formula	space group	system	method	remark	result
hexagonal WP	P-6m2	-	r²SCAN	-	ΔHf -0.41 eV/atom
monoclinic ordered Si1.5Ge1.5P4	Pm	-	HSE	-	calculated band gap Eg 0.00 eV
BaSrTe2O6	Pm	+1% biaxial strain in the (001) plane	SevenNet-l3i5+D3(BJ) (machine-learned potential)	-	volume per atom 17.8 Å³ per atom
cubic Ag2AuBi	F-43m	-	PET-OMat-S (machine-learned potential)	without LO-TO splitting	maximum zone-center phonon frequency (no LO-TO splitting) 85 cm^-1